Within SCAN+rVV10, a neutral vacant carbon site (Va_C) (site 3 of 3) in Sn3Si4C3 (P1, triclinic) (30-site supercell, all Δμ = 0 relative to the elemental phases) (remark: doubtful: it includes the strain energy of another functional's geometry) is found to have an E_form of -2.18 eV.
Within r2SCAN, a neutral vacant antimony site (Va_Sb) (site 4 of 4) in Ga2Al5Sb7 (I-4m2, tetragonal) (28-site supercell, all Δμ = 0 relative to the elemental phases) is found to have an E_form of 3.50 eV.
A neutral vacant boron site (Va_B) in LaOs2B2 (Fddd, orthorhombic) (30-site supercell, all Δμ = 0 relative to the elemental phases) was studied in HSE06 (remark: doubtful: it includes the strain energy of another functional's geometry), where its E_form equals 3.69 eV.
Within HSE06, a neutral As vacancy (site 1 of 6) in InAl3PAs3 (Pm) (32-atom cell, from the pure elements) (remark: doubtful: it includes the strain energy of another functional's geometry) is found to have an E_form of 3.53 eV.
Within TM, a neutral bismuth-on-palladium antisite defect (Bi_Pd) (site 1 of 4) in Hf2Pd9Bi (P4/mmm, tetragonal) (24-site supercell, all Δμ = 0 relative to the elemental phases) (remark: doubtful: it includes the strain energy of another functional's geometry) is found to have an E_form of 2.25 eV.
A neutral vacant molybdenum site (Va_Mo) (site 1 of 2) in ordered TaMoS3.5Te0.5 (P3m1, trigonal) (36-site supercell, all Δμ = 0 relative to the elemental phases) was studied in SCAN+rVV10 (remark: doubtful: it includes the strain energy of another functional's geometry), where its E_form equals 6.16 eV.
A neutral vacant selenium site (Va_Se) (next to 1 Hf and 2 Ta) in Hf3TaS2Se6 (P2/m, monoclinic) (36-site supercell, all Δμ = 0 relative to the elemental phases) was studied in SevenNet-0 (machine-learned potential) (remark: doubtful: it includes the strain energy of another functional's geometry), where its E_form equals 2.13 eV.
Within r²SCAN+D3(BJ), a neutral Te interstitial in Hf3Sn2Se5Te5 (P1) (30-atom cell, from the pure elements) is found to have an E_form of 1.44 eV.
A neutral sulfur self-interstitial (S_i) in Y2MnZrS6 (R3, rhombohedral) (30-site supercell, all Δμ = 0 relative to the elemental phases) was studied in r2SCAN, where its E_form equals 0.69 eV.
A neutral vacant titanium site (Va_Ti) in Ti2Rh9Zn (P4/mmm, tetragonal) (48-site supercell, all Δμ = 0 relative to the elemental phases) was studied in HSE06 (remark: doubtful: it includes the strain energy of another functional's geometry), where its E_form equals 5.51 eV.
Within MACE-MPA-0 (machine-learned potential), a neutral iron-on-iridium antisite defect (Fe_Ir) in Hf2FeIr (P4/mmm, tetragonal) (32-site supercell, all Δμ = 0 relative to the elemental phases) is found to have an E_form of 1.10 eV.
A neutral gallium-on-scandium antisite defect (Ga_Sc) (site 1 of 2) in Sc2In3GaN6 (P3m1, trigonal) (36-site supercell, all Δμ = 0 relative to the elemental phases) was studied in PBEsol, where its E_form equals 4.04 eV.